At the r2SCAN ΔSCF level, Ti on Y's site in cubic Y2O3 [Ia-3] (charge +1, on the Y site with 6 O at 2.28 Å, atom: Y with 6 O at 2.24 to 2.37 Å, 3.5 Å from the defect) (remark: such values missed their lab check, which had only other elements) shows a core-level Y 3d binding-energy shift (relative to the same site in the perfect crystal) of 0.37 eV, a core-level Y 3d binding-energy shift (relative to the mean over Y's sites in the perfect crystal) of 0.35 eV, an initial-state part of the Y 3d shift (relative to the same site in the perfect crystal) of 0.40 eV and a final-state (screening) part of the Y 3d shift (relative to the same site in the perfect crystal) of -0.03 eV.
At the r2SCAN on r2SCAN+rVV10 geometries level, the 180° DW on (11-20) in wurtzite-type Al0.667Sc0.167Y0.167N (armchair IDB, one randomly generated alloy supercell, N = 240 sites) (remark: not checked against measurements) shows a wall energy of 187 mJ/m² and a mean barrier for the wall to move one step, held flat of 139 mJ/m².
At the RPBE//PBE0-D3(BJ) level, the gas-phase reaction SiI3CH2CHCH2 → CH2CHCH2 + SiI3 (remark: not checked against measurements) shows a reaction enthalpy at 298 K of 210.9 kJ/mol.
At the r2SCAN on r2SCAN+rVV10 geometries level, a C atom (in CH2O; bonded to 2 H and O, and to O of the surface) of reacted HCHO (inserted into a surface Si-O bond) on amorphous SiO2 surface at a coverage of 4.1 OH per nm² (θ = 0.69 nm⁻²) (remark: one small patch, and a learned potential made the glass; the surface is metastable, as it has a lower form; other products may be lower) shows a Bader charge of C (ground state) of 1.06 e, a Bader charge of C (with the core hole, counting its charge) of -0.03 e and an adsorbate's gain of Bader electrons with the core hole (which overstates the charge transfer) of 0.65.
According to DFT (r2SCAN), Sc-doped polar orthorhombic ZrO2 (Pca2₁) with Sc on 6.25% of cation sites and charge-compensating vacancies on 1.56% of O sites ((001) film, 0% biaxial strain, Zr30Sc2O63 SQS cell, homogeneous polarization switching via Pbcm with O crossing the cation planes) (remark: not checked against measurements) has a switching barrier of 145.8 meV per formula unit, an energy of the reversed state relative to the start, with the dopants left in place of 1.6 meV per formula unit and a spontaneous polarization (half the charge switched along c) of 67.6 μC/cm².
According to r2SCAN+rVV10, the reaction Si2H6(g) → SiH3* + SiH3* (dissociative adsorption) at the two atoms of one dimer (bare Ge and bare Ge) on otherwise hydrogen-covered germanium (001)-(2×1) surface (2.56 nm² surface cell) has a Si-Ge distance at the transition state (a bond that the reaction forms, shorter of two) of 2.83 Å, a Si-Ge distance at the transition state (a bond that the reaction forms, longer of two) of 3.43 Å, a Si-Si distance at the transition state (a bond that the reaction breaks) of 2.48 Å and a lower bound on the transition state's imaginary frequency of 108 cm-1.
At the a collision-limit estimate on ωB97M-V//PBE0-D3(BJ) level, the gas-phase reaction [HfPh4]2 → 2 HfPh4 (remark: not checked against measurements) shows a log10 of an upper bound on the high-pressure rate constant in s⁻¹ (200 °C) of 12.3.
According to harmonic transition-state theory on r2SCAN+rVV10//rev-vdW-DF2, the conversion of adsorbed W(CH3)Cl5 and adsorbed hydrogen into adsorbed WCl5 and adsorbed CH4 on W(110) (remark: the same calculation in rev-vdW-DF2 missed its lab check on barriers; the path may rise further; the barrier may be far too high, as the path may not begin at the reactant's lowest pose; only an estimate, as no saddle converged) has a log10 of the forward rate constant in s⁻¹ (200 °C, per site at unit coverages) of 10.1, a log10 of the forward rate constant in s⁻¹ (300 °C, per site at unit coverages) of 10.7, a log10 of the forward rate constant in s⁻¹ (400 °C, per site at unit coverages) of 11.1 and a log10 of the backward rate constant in s⁻¹ (300 °C, per site at unit coverages) of -12.5.
According to HSE06-D3(BJ)//r2SCAN+rVV10, the reaction Ge (second layer) + Si (top layer) → Ge (top layer) + Si (second layer) (direct exchange between the top two layers; the two bonded atoms swap places directly, with no adatom or vacancy to help) on hydrogen-terminated Si(001)-2×1 surface, in-plane strain −3.0% (positive = tensile) (2.22 nm² surface cell) (remark: not checked against measurements) has an activation barrier of 3.41 eV and a reverse barrier of 3.33 eV.
At the DFT (LDA) level, wurtzite AlN alloyed with Ca and Hf at 8.33% and 8.33% of the cation sites, respectively (film orientation (0001), +3% biaxial strain, Al40Ca4Hf4N48 simulation cell, one quasi-random structure) (remark: not checked against measurements) shows a lattice constant a of 3.281 Å and a lattice constant c of 4.852 Å.
At the r2SCAN+rVV10//rev-vdW-DF2 level, C/RuSi(110) with mixed Ru/Si termination (CsCl-type) (surface cell area 0.97 nm²) (remark: not checked against measurements; the surface itself rearranges; at best metastable in rev-vdW-DF2) shows a mean formation energy per adsorbate (14.4 per nm², against CH4(g) and H2(g)) of 2.96 eV.
According to CCSD(T)//ωB97X-D3(BJ), the gas-phase dissociation InH(OiPr) → In(OiPr) + H (remark: not checked against measurements) has a bond dissociation energy at 0 K of 0.82 eV.
At the LAK level, Sc2AlSi2 [P4/mbm] (r2SCAN structure) shows a ballistic conductance per area (across the (001) plane) of 0.361 ×10¹⁵ S/m², a ballistic conductance per area (across the (100) plane) of 0.340 ×10¹⁵ S/m², a ballistic conductance per area (across the (110) plane) of 0.317 ×10¹⁵ S/m², a ballistic conductance per area (across the (101) plane) of 0.346 ×10¹⁵ S/m² and a ballistic conductance per area (across the (111) plane) of 0.342 ×10¹⁵ S/m².
According to LAK on r2SCAN geometries, an O atom (bonded to 2 In and 1 Zn; 2.92 Å from the defect) at an O vacancy holding two H (charge +2; as one H on metal and a hydroxyl; the missing O was bonded to 1 Ga and 3 Zn; nearest metals Zn at 1.8 Å, Zn at 1.9 Å, Zn at 2.1 Å, Ga at 2.4 Å and In at 3.4 Å) in a-In–Ga–Zn–O with cation ratio In:Ga:Zn = 1:2:1 (remark: such values missed their lab check; a learned potential made the glass) has a quadrupole coupling C_Q of ¹⁷O of 5.35 MHz.
According to HSE06 on r2SCAN geometries, a hydroxyl's O at an O vacancy holding two H (charge +2) in amorphous In-Ga-Zn oxide (In:Ga:Zn = 1:1:2) (remark: such values missed their lab check; a learned potential made the glass; some sites include a lasting rearrangement of the glass) has a size of the quadrupole coupling C_Q of ¹⁷O (mean over 5 sites) of 5.30 MHz, a size of the quadrupole coupling C_Q of ¹⁷O (lowest of 5 sites) of 4.08 MHz, a size of the quadrupole coupling C_Q of ¹⁷O (highest of 5 sites) of 6.36 MHz and a scatter (1σ) of the size of the quadrupole coupling C_Q of ¹⁷O (over 5 sites) of 0.88 MHz.
At the rev-vdW-DF2 level, the CH3NC(CH3)NCH/Ir(111) adsorption system shows a net Bader charge on the adsorbate of -0.33 e, a work function change on adsorption (one adsorbate per 1.03 nm²) of -1.73 eV and a highest harmonic wavenumber of the adsorbate of 3055 cm-1.